{"compound": "TiPt6Sn", "space_group": "P4/mmm", "system": "neutral vacant Ti site, pure-element reservoirs, 32-atom supercell", "method": "optPBE-vdW", "remark": "doubtful: it includes the strain energy of another functional's geometry", "E_f [eV]": 3.43}
{"compound": "VZn2Ga", "space_group": "P4/mmm", "system": "neutral Zn-on-V antisite, 32-atom cell, from the pure elements", "method": "PBEsol", "E_f [eV]": 1.70}
{"compound": "K2TiF5", "space_group": "Immm", "system": "(100) slab, t_film = 9.9 Å", "method": "r2SCAN", "ionization potential [eV]": 1.93}
{"compound": "Pt5Se8Te2", "space_group": "P-3m1", "system": "Br substituting for Se (site 3 of 4), 1 out of 24", "method": "rVV10", "D(E) averaged from about 0.4 eV below to about 0.4 eV above E_F [states/eV per atom]": 0.343}
{"compound": "Ti3NbGe8", "space_group": "C222", "system": "vanadium substituting for Nb, 1 out of 4", "method": "r2SCAN", "cell length a [Å]": 8.617, "unit-cell edge length b [Å]": 8.755, "lattice parameter c [Å]": 5.026, "average distance from the impurity site to the 10 nearest atoms [Å]": 2.754, "relative change in volume per atom [%]": -0.650}
{"compound": "Pd3SbO8", "space_group": "R-3m", "method": "PBEsol", "D(E) averaged from about 0.4 eV below to about 0.4 eV above E_F [states/eV per atom]": 0.513}
{"compound": "A15 Mo3Ge", "system": "Ni substituting for Ge, 1 out of 8", "method": "PBEsol", "D(E) averaged from about 0.4 eV below to about 0.4 eV above E_F [states/eV per atom]": 0.508}
{"compound": "K2RuBr6", "space_group": "C2/m", "method": "r2SCAN+D3(BJ)", "enthalpy of formation [eV atom⁻¹]": -1.33}